Computed values

* monoclinic indium gallium zinc oxide (InGaZnO4) [P2/m, No. 10], Zn vacancy defect complexed with a W atom occupying an In lattice site (Vac_Zn–W_In), Ga and Zn ordered in rows, charge 0, spin 1/2, on the In site with 6 O at a mean 2.19 Å, about C1 symmetry, nucleus: Zn with 5 O at 1.96 to 2.18 Å, 3.19 Å from the atom with the most spin: PBEsol on HSE06 geometries (remark: sensitive to the k-mesh) quadrupole coupling constant of ⁶⁷Zn 14.7 MHz, Voronoi spin population of the atom 0.011 electrons
* wurtzite ZnO [P63mc, No. 186], N atom occupying an O lattice site complexed with a Cu atom occupying a Zn lattice site (N_O–Cu_Zn), charge -1, spin 1/2, about C3v symmetry, nucleus: Zn with 4 O at 1.95 to 1.99 Å, 3.22 Å from the atom with the most spin, mean of 6 alike: PBEsol on HSE06 geometries quadrupole coupling constant of ⁶⁷Zn -4.90 MHz, Voronoi spin population of the atom 0.000 electrons
* bixbyite In2O3 [Ia-3, No. 206], interstitial F atom complexed with a Zn atom occupying an In lattice site (F_i–Zn_In), charge -1, spin 1/2, on the In site with 6 O at a mean 2.18 Å, about C1 symmetry, nucleus: Zn with 6 O at 2.01 to 2.28 Å, part of the defect, 2.01 Å from the atom with the most spin: r2SCAN on HSE06 geometries quadrupole coupling constant of ⁶⁷Zn -17.9 MHz, Voronoi spin population of the atom 0.005 electrons
* β-Ga2O3 [C2/m, No. 12], Zn atom occupying a Ga lattice site complexed with a Li atom occupying a Ga lattice site (Zn_Ga–Li_Ga), charge 0, spin 1/2, on the Ga site with 4 O at a mean 1.84 Å and the Ga site with 4 O at a mean 1.84 Å, about C1 symmetry, nucleus: Zn with 4 O at 1.87 to 2.13 Å, part of the defect, 3.2 Å from the atom with the most spin: PBEsol on HSE06 geometries quadrupole coupling constant of ⁶⁷Zn 34.3 MHz, Voronoi spin population of the atom 0.006 electrons